GaAl₂N₃ (P3m1), (11-20) surface, 9.4 Å film; PBEsol; mean nearest-neighbour distance 1.857 Å; film thickness t from the outermost nuclear positions 7.993 Å; closest atom–atom distance 1.784 Å